Simulation summary

1. amorphous InGaZnO₄ with a low mass density of 5.24 g cm⁻³, O atom (bonded to 1 In and 3 Zn; to 2 In and 2 Zn without the defect; 2.57 Å from the defect) at an O vacancy (charge 0; the missing O was bonded to 1 Ga and 2 Zn; nearest metals Ga at 1.4 Å, Zn at 1.6 Å, Zn at 2.4 Å, Zn at 3.2 Å and In at 3.5 Å): DFT (r2SCAN) (remark: such values missed their lab check; a learned potential made the glass; the sign means little, as η is near 1) quadrupole coupling C_Q of ¹⁷O 2.95 MHz, field-gradient asymmetry η 0.94
2. oxygen vacancy (V_O) in a-Ga₂O₃, 180-atom cell, configuration 3: HISS + transition-state theory with r2SCAN prefactors (remark: a learned potential made the glass; not checked against measurements) log10 of the defect's diffusivity in cm²/s (at 100 °C, Fermi level at the conduction band minimum, with trapping at charge 0) -40.3, log10 of the defect's diffusivity in cm²/s (at 200 °C, Fermi level at the conduction band minimum, with trapping at charge 0) -32.3, log10 of the defect's diffusivity in cm²/s (at 300 °C, Fermi level at the conduction band minimum, with trapping at charge 0) -27.0, log10 of the defect's diffusivity in cm²/s (at 400 °C, Fermi level at the conduction band minimum, with trapping at charge 0) -23.2
3. one Ag atom filling a single Pt vacancy 4.0 Å beneath the Si-terminated (011) facet of PtSi, indexed with b < a < c: RPBE on rescaled rev-vdW-DF2 geometries (remark: the same calculation in rev-vdW-DF2 missed its lab check on pure metals) substitution energy (Ag taken from solid Ag, Pt returned to solid Pt) 2.20 eV
4. α-aluminum(III) oxide, complex formed by substitutional nitrogen on the oxygen site and substitutional nitrogen on the oxygen site, charge +1, spin 1/2, about C1 symmetry, nucleus: Al with 5 O at 1.84 to 1.99 Å and 1 N at 1.93 Å, 1.93 Å from the atom with the most spin: PBEsol on HSE06 geometries (remark: the sign means little, as η is near 1) quadrupole coupling eQVzz/h of ²⁷Al -4.86 MHz
5. hydroxylated (1̄11) surface of monoclinic ZrO₂ with 4.5 bridging OH groups per nm², C atom (in C12H33HfN4; bonded to 3 H and C; one of 4 alike) of reacted Hf(NEtMe)4 (turned into C12H33HfN4 (with H from the slab, on O and Zr)), at a coverage of 0.75/nm²: PBEsol ΔSCF on r2SCAN+rVV10 geometries (remark: its lab check passed, but had no case like this; other products may be lower) core-level C 1s binding energy (from the vacuum level of the adsorbate-free surface, calibrated to one measured line) 289.22 eV
6. SiHSiH(ads) → 2 SiH(ads) on Mo(321): harmonic transition-state theory on RPBE//rev-vdW-DF2 log10 of the forward rate constant in s⁻¹ (200 °C) 7.8, log10 of the forward rate constant in s⁻¹ (300 °C) 8.7, log10 of the forward rate constant in s⁻¹ (400 °C) 9.4, log10 of the backward rate constant in s⁻¹ (300 °C, per site at unit coverages) 7.4
7. elementary step cyclo[C(CH₂CH₃)(SiI₃)CHCHCHCH]* → cyclo[C(CH₂CH₃)(SiI₂)CHCHCHCH]* + I* over Si-terminated IrSi(011) (lattice parameters b < a < c): optB88-vdW//rev-vdW-DF2 (remark: the same calculation in rev-vdW-DF2 missed its lab check) activation barrier from the adsorbed reactant 0.98 eV, energy of the transition state relative to the gas-phase reactant -0.89 eV
8. adsorbate-free MgO(100), reaction MgCl2(NH3)* + 2 H* (on O) → Mg vacancy holding 2 H + MgCl2(NH3)(g) at a top Mg atom (originally bonded to 5 O), surface unit cell of 1.41 nm²: HSE06-D3(BJ)//r2SCAN+rVV10 (remark: not checked against measurements; a state may be metastable) desorption energy of the etch product 3.40 eV
9. F at the Mo(110)/Ru(0001) coincidence interface, preferred site, one solute per 1.05 nm², interface cell of 15:16 surface cells, relative rotation 24.7°, strain applied to Ru 3% and 0.9%: DFT (r2SCAN) (remark: an idealized interface, with no sites tried inside the Ru) shortest F-Mo distance from the solute 2.16 Å, shortest F-Ru distance from the solute 2.73 Å, Bader charge of the F solute -0.78 e, Voronoi volume of the F solute 14.8 Å³
10. gas-phase electron-impact dissociative ionization AlHF₂ + e⁻ → H⁺ + AlF₂ + 2e⁻: CCSD(T)//ωB97X-D3(BJ) (remark: not checked against measurements) thermochemical threshold energy at 0 K 17.27 eV
11. trimethyl(pyrrolidino)silane adsorbed on TiN(111), with a full layer of O in the places of the next N, and H on one O in three, coverage 1.08 per nm², reacted: SiC7H18N (with H from the surface, unbound): r2SCAN+rVV10 (remark: not checked against measurements; an idealized termination; other products may be lower) reactive adsorption energy from the gas (negative if exothermic) -1.43 eV
12. regular Si-O bond near the a-SiO₂/a-InGaZnO₄ interface, 0.1 Å into the amorphous InGaZnO4 from interface 2, total charge 0, reaction: Si-O + H2 → Si-H + H-O: RPBE (remark: one path at one site in one model; an end point may not be fully relaxed; more than one step, with one saddle converged; the path dips below its end; the products have a lower arrangement; not checked against measurements) reverse barrier 0.60 eV
13. NbAs (niobium monoarsenide) [I4₁md], isolated [100] nanowire with a diameter of 1.25 nm, made, 24 atoms/cell, cell formula Nb₁₂As₁₂, 300 K, I ∥ wire axis, site-projected within atomic spheres: DFT (r2SCAN) (remark: partly reconstructed from the ideal cut; magnetic here, unlike the bulk, perhaps spuriously; functionals differ widely on its moments; its moments gain little, and may vanish with more k-points) share of the ballistic conductance (on the undercoordinated atoms) 56.0 %
14. α-cristobalite SiO2(101) with 4.9 single silanols per nm², band of the antisymmetric N-C stretch of CH3 bonded to N (mixed with the rock of CH3 bonded to N; bend of OH bonded to Si; the lower in wavenumber of 2 such; one mode per cell) at the reacting site after the step O-H* + HfCp(NMe2)3 → O-Hf(C5H5)(NMe2)2* + HNMe2, 1.6 nm² cell: DFT-PBEsol (remark: not checked against measurements; the product may have lower forms; rough, from few k-points) infrared intensity (per cell, summed over both in-plane directions) 21 km/mol
15. reaction Ta(NH2)(Cp)* → Ta(Cp)* + NH2* on N-terminated ε-TaN(10-11): rev-vdW-DF2 (remark: this method puts whole depositions too far uphill) reaction energy (each species adsorbed separately) -0.40 eV
16. bare Ru(0001), S atom (in F3S; bonded to 3 F, and to 2 Ru of the surface) of reacted SF4 (split into F3S (on Ru) and F (on Ru)), coverage 0.99 per nm²: PBEsol ΔSCF on r2SCAN+rVV10 geometries (remark: not checked against measurements; other products may be lower) core-level S 2p3/2 binding-energy shift (relative to S bonded to 4 F in gaseous SF4, after adding the adsorbate-free surface's work function) -5.93 eV
17. an extra Al atom in amorphous WO3, charge +3, mean over cells: DFT (r2SCAN) (remark: a learned potential made the glass) Bader charge of Al (at the transition state of migration) 2.60 e, net spin moment (at the transition state of migration) 0 μB, distance from Al to its nearest atom (at the transition state of migration) 1.77 Å, strain energy of the glass (at the transition state of migration) 6.38 eV
18. P21/c Hf₀.₅Zr₀.₅O₂ with 6.25% of the cations replaced by Ga, charge-balanced by O vacancies at 1.56% site concentration, lattice-matched to the polar phase's (001) plane under +1% biaxial strain, own minimum-energy orientation, cation disorder from a single Hf₁₅Zr₁₅Ga₂O₆₃ SQS: DFT (r2SCAN) (remark: not checked against measurements) shortest edge of the pseudocubic cell 5.089 Å, middle edge of the pseudocubic cell 5.174 Å, longest edge of the pseudocubic cell 5.316 Å
19. interstitial H atom in the vicinity of the a-HfO₂/a-Al₂O₃ interface, distance to interface 2 = 0.3 Å, in a-Al₂O₃, CN(O) = 1 at q = +1, CN(Hf) = 2 at q = -1: hybrid DFT (HSE06) (remark: one site in one model) net spin moment (charge state 0) 1 μB, length of the H atom's shortest bond, to Hf (charge state 0) 2.176 Å, intrinsic atomic orbital (IAO) charge of the H atom (charge state 0) 0.06 e, largest Hirshfeld spin of one atom, on H (charge state 0) 0.31 μB
20. F-terminated Si(100)-(2×1) (one F per dimer atom), etch step (*Ge)(*Si)SiF2 + HF(g) → (*Ge)SiF3 + *SiH (HF breaking the Si-Si back bond; once the site has reacted with 1 F2; Ge in place of one of the site's Si neighbours), 1.18 nm² supercell: transition-state theory on HSE06-D3(BJ)//r2SCAN+rVV10 with a ωB97M-V cluster correction (remark: r2SCAN+rVV10 missed its lab check on barriers) log10 of the rate of crossing the barrier in s⁻¹ (from the gas at 1 Torr, per free site, 25 °C) -18.4, log10 of the rate of crossing the barrier in s⁻¹ (from the gas at 1 Torr, per free site, 250 °C) -9.3, log10 of the rate of crossing the barrier in s⁻¹ (from the gas at 1 Torr, per free site, 600 °C) -4.4, log10 of the rate constant of crossing the barrier in s⁻¹ (from the adsorbed state, 25 °C) -13.0, log10 of the rate constant of crossing the barrier in s⁻¹ (from the adsorbed state, 250 °C) -2.1, log10 of the rate constant of crossing the barrier in s⁻¹ (from the adsorbed state, 600 °C) 3.7
21. the reaction SiHBr3* → SiBr3* + H* on Si-terminated C49-TiSi2(021) (axes a < c < b): harmonic transition-state theory on r2SCAN+rVV10//rev-vdW-DF2 (remark: the same calculation in rev-vdW-DF2 missed its lab check on barriers) log10 of the forward rate constant in s⁻¹ (200 °C) 11.1, log10 of the forward rate constant in s⁻¹ (300 °C) 11.3, log10 of the forward rate constant in s⁻¹ (400 °C) 11.5, log10 of the backward rate constant in s⁻¹ (300 °C, per site at unit coverages) 1.7, log10 of the reaction probability per collision from the gas (300 °C) -2.2
22. gas-phase reaction Bi(NCO)3 → Bi(NCO)2 + NCO: a collision-limit estimate on PBE0-D3(BJ) (remark: not checked against measurements) log10 of an upper bound on the high-pressure rate constant in s⁻¹ (200 °C) -13.2, log10 of an upper bound on the high-pressure rate constant in s⁻¹ (300 °C) -7.6, log10 of an upper bound on the high-pressure rate constant in s⁻¹ (400 °C) -3.6
23. GeO2 on Ge(110), Ge atom (bonded to 4 O at 1.73 to 1.75 Å; 1.2 Å into the amorphous GeO2 from the interface) in a stack: PBEsol ΔSCF on HSE06 geometries (remark: atoms' shifts narrowly missed their lab check; one small model of the interface; includes this model's interface dipole) core-level Ge 2p binding-energy shift (relative to the mean line inside the Ge) 1.58 eV, initial-state part of the Ge 2p shift (relative to the mean line inside the Ge) 0.08 eV, final-state (screening) part of the Ge 2p shift (relative to the mean line inside the Ge) 1.50 eV
24. rutile tin(IV) oxide [P4₂/mnm], substitutional hydrogen on the oxygen site, net charge +1 e: DFT-PBEsol distance from H to Sn (the 2 nearest Sn) 2.13 Å, distance from H to Sn (the 3rd nearest Sn) 2.18 Å, distance from H to O (the nearest O) 2.55 Å